{"compound": "LiIr", "space_group": "P-6m2", "method": "DFT (r2SCAN)", "ρ(300 K) [micro-ohm cm]": 10.0}
{"compound": "ordered ZrTe0.5S0.5", "space_group": "P-6m2", "method": "DFT (r2SCAN)", "total magnetic moment per atom [μB/atom]": 0.00}
{"compound": "TlC2O2", "space_group": "C2/m", "method": "HSE06, on the structure from r2SCAN", "high-frequency dielectric constant (HSE06)": 4.00}
{"compound": "ordered Ta0.5Nb0.5Te3", "space_group": "Pm", "method": "r2SCAN+rVV10, from the Fermi surface", "direction-averaged plasma frequency [eV]": 3.17}
{"compound": "Li1 S1 Se6 Si1 Y3", "space_group": "P21", "method": "r2SCAN+rVV10", "formation energy from the elements [eV per atom]": -1.73}
{"compound": "Cl4 Cu1 Ga1", "space_group": "P-42c", "method": "DFT (r2SCAN)", "me* [m_0]": 0.54}
{"compound": "B2 K3 Nb3 O12", "space_group": "P31m", "method": "DFT (r2SCAN)", "hydrostatic piezoelectric charge coefficient [pC/N]": 23.4, "lowest principal piezoelectric d coefficient (E ∥ polar axis) [pC/N]": -6.7, "maximum shear-mode piezoelectric charge coefficient [pC/N]": 32.9, "maximum thickness-shear electromechanical coupling coefficient k² [%]": 25.7}
{"compound": "ordered AlSb0.5P0.5", "space_group": "I-42d", "method": "r2SCAN+rVV10", "total magnetic moment per atom [μB/atom]": 0.00}
{"compound": "MgPt2Si", "space_group": "P-6m2", "method": "DFT (r2SCAN)", "average volume per atom [Å³/atom]": 16.8}
{"compound": "N3 O3 Sr2 W2", "space_group": "R-3m", "method": "r2SCAN, for the best-conducting or the mean polarisation", "energy of the lowest-lying plasmon mode for the most conducting or the mean polarization [eV]": 1.55}
{"compound": "PaIn3", "space_group": "Pm-3m", "method": "DFT (r2SCAN)", "mass per unit volume [g/cm3]": 9.54, "cohesive energy per atom [eV per atom]": 3.65, "N(EF) [per eV per atom]": 1.211}
{"compound": "Li2O2 (dilithium peroxide)", "space_group": "Pnma", "method": "DFT (r2SCAN)", "high-frequency dielectric constant ε∞": 2.74, "lowest optical phonon frequency [cm^-1]": 91, "wavenumber of the highest vibrational mode at the Brillouin zone center with TO–LO splitting [cm^-1]": 873, "Pekar factor 1/ε∞ − 1/ε_0": 0.247}